Q: What does r2SCAN meta-GGA give for TiNi4Zn in F-43m?
A: The rigidity modulus is 87.4 GPa, the Young's modulus E is 228 GPa, the Poisson's ratio (μ) is 0.31, the D_calc is 8.13 g/cm³, the B is 195 GPa and the AU is 0.28.

Q: What does r2SCAN meta-GGA give for hexagonal Mg₄In₃ in P6₃/m, #176?
A: The ΔHf is -0.09 eV/atom.

Task: estimate the r²SCAN+rVV10 result for C16H16N2O4Zn in P2/c.
Answer: zz component of the N electric-field-gradient tensor in its principal axis system -5.87 ×10²¹ V/m², asymmetry parameter of the electric field gradient at N 0.07, N quadrupolar coupling constant CQ (absolute value) 2.90 MHz, highest N NQR frequency 2.23 MHz, zz component of the Zn electric-field-gradient tensor in its principal axis system 2.65 ×10²¹ V/m² and asymmetry parameter of the electric field gradient at Zn 0.18

Task: estimate the r²SCAN+rVV10 result for orthorhombic Rb₂ZnTe₂ in Ibam, #72.
Answer: effective mass of electrons 1.00 m_0

Q: What does r²SCAN shifted to the HSE06 gap give for orthorhombic Na₃Ca₂SbO₆ in Fddd, #70?
A: The refractive index at 589 nm for light polarized along a is 1.76, the refractive index for 589 nm light polarised parallel to the b-axis is 1.77 and the c-axis refractive index at 589 nm is 1.78.

Task: estimate the r2SCAN meta-GGA result for monoclinic SrRhF₅ in P2₁/c, #14.
Answer: Rh 4d orbital occupancy per atom 7.1, Rh 4d-band center vs. VBM (occupied states) -1.99 eV, F 2p orbital occupancy per atom 5.6 and F 2p-band center vs. VBM (occupied states) -4.36 eV

Q: What does r2SCAN meta-GGA give for NbNiGa in F-43m?
A: The closest Nb–Ni contact distance is 2.47 Å and the closest Ni–Ga contact distance is 2.47 Å.

Task: estimate the r²SCAN+rVV10 result for triclinic C₂₈H₁₈N₆O₁₀Zn₂ in P1̄, #2.
Answer: mean atoms-in-molecules (AIM) basin volume for Zn 10.5 Å3, mean atoms-in-molecules (AIM) basin volume for C 9.2 Å3, mean atoms-in-molecules (AIM) basin volume for O 15.9 Å3, mean atoms-in-molecules (AIM) basin volume for N 13.3 Å3 and mean atoms-in-molecules (AIM) basin volume for H 5.8 Å3

Task: estimate the r2SCAN meta-GGA result for tetragonal VMnRuGa in P4mm, #99.
Answer: Curie temperature (Tc) 1120 K, molecular-field ordering temperature 1720 K, Weiss temperature θW -1360 K and energy span of the magnon dispersion 789 meV

Task: estimate the r²SCAN+U result for cubic Ba₂CeNpO₆ in Fm3̄m, #225.
Answer: cell volume per atom 17.6 Å^3/atom

Task: estimate the r2SCAN meta-GGA result for tetragonal CuAlGeSe₄ in I4̄, #82.
Answer: avg. Bader charge (Cu) 0.43 e, avg. Bader charge (Al) 2.20 e, avg. Bader charge (Ge) 0.99 e and avg. Bader charge (Se) -0.91 e

Task: estimate the r2SCAN meta-GGA result for orthorhombic Rh₅Al₂Si in Pbam, #55.
Answer: plasma frequency ωp 2.67 eV, rms electron group velocity at EF 3.17 ×10⁵ m/s, ρλ 23.4 ×10⁻¹⁶ Ω m², ωp,min 2.15 eV, maximum Drude plasma frequency 3.45 eV and ρ × λ (best axis) 15.0 ×10⁻¹⁶ Ω m²

Task: estimate the r²SCAN+U result for rhombohedral BaNi(CO₃)₂ in R3̄, #148.
Answer: m*_DOS (electrons) 11 m_0, Nc at 300 K 8.5e+20 cm⁻³, CB1–CB2 separation within the CBM spin channel 0.15 eV, hole effective mass mp* 4.1 m_0, mdh* 6.9 m_0 and effective density of states at the valence band edge at 300 K 4.5e+20 cm⁻³

Task: estimate the r2SCAN meta-GGA result for the 99Ru Mössbauer spectrum of RuTe2 in Pa-3.
Answer: Ru Mössbauer isomer shift with respect to ruthenium metal -0.61 mm/s, Ru quadrupole coupling constant -0.49 mm/s, zz component of the Ru electric-field-gradient tensor in its principal axis system -6.27 ×10²¹ V/m² and asymmetry parameter of the electric field gradient at Ru 0.00

Q: What does r2SCAN meta-GGA give for AuPO4 in I-4?
A: The effective mass of conduction electrons within the a–b plane is 3.4 m_0 and the electron effective mass along the c axis is 5.2 m_0.

Task: estimate the r²SCAN+rVV10 result for monoclinic BaAg₂GeSe₂S₂ in C2, #5.
Answer: single-crystal elastic constant C44 19.2 GPa, single-crystal elastic constant C55 16.1 GPa, single-crystal elastic constant C66 13.1 GPa, single-crystal elastic constant C15 -13.0 GPa, single-crystal elastic constant C25 -4.0 GPa and single-crystal elastic constant C35 -10.8 GPa